First-principles data

## CaF₂(111)/hexagonal ZnS(0001)A [4H polytype]
r2SCAN+rVV10 results
interface dipole barrier: -0.97 eV